[HSE06 hybrid DFT] ZrTa2Si2 (space group P4/mbm, tetragonal), Zr-site Hf (HfZr), substitution level 1/6 (remark: doubtful: it includes the strain energy of another functional's geometry): substitution energy E_sub = 0.02 eV